DFT results

r2SCAN predicts that a molecule of O2 occupying an interstice of a low-density amorphous InGaZnO4 network (mass density 4.75 g/cm³) (at a site beside a void where it rests at charge 0 as a triplet O2 molecule, with O bonded to no metal, and O bonded to Zn at 2.45 Å, Fermi level at the conduction band minimum, against O2 gas) (remark: a learned potential made the glass; not checked against measurements, and a related check on crystals missed; without dispersion; one site in one model; includes a lasting rearrangement of the glass) has an E^f (q = -1) of -0.69 eV. DD-PBE0 predicts that N occupying the oxygen site in amorphous 1:2:1 In-Ga-Zn oxide (at an O site originally bonded to Ga at 1.82 Å, Ga at 1.90 Å, In at 2.20 Å, Fermi level at the conduction band minimum, against ½N2 and ½O2) (remark: a learned potential made the glass; not checked against measurements, and a related check on crystals missed; one site in one model) has an E^f (q = +1) of 6.20 eV and an E^f (q = -1) of 3.26 eV. r2SCAN predicts that F occupying the oxygen site in amorphous 2:2:1 In-Ga-Zn oxide (at an O site originally bonded to Ga at 1.83 Å, Zn at 1.99 Å, In at 2.18 Å, Fermi level at the conduction band minimum, against ½F2 and ½O2) (remark: a learned potential made the glass; not checked against measurements; one site in one model) has an E^f (q = +1) of -1.59 eV. RPBE//rev-vdW-DF2 predicts that CH3C(O)O_ads on iridium (111) (remark: the same calculation in rev-vdW-DF2 missed its lab check) has a reaction energy to form it from the gases CH4, H2O and H2 of 2.50 eV.